At the r2SCAN+rVV10 level, Tl3(SO4)F [Fm-3m, cubic] shows a net spin moment of 0.0 μB/atom.

At the GGA-PBE level, InTaS2 [P-6m2, hexagonal] shows a mean atomic volume of 21 A^3/atom.

At the r2SCAN meta-GGA level, VW2Os [P4_2/mmc, tetragonal] shows a heat of formation of -0.1 eV/atom.

At the r2SCAN+U level, Li2MnVO4 [P2/m, monoclinic] shows a heat of formation of -2.3 eV/atom.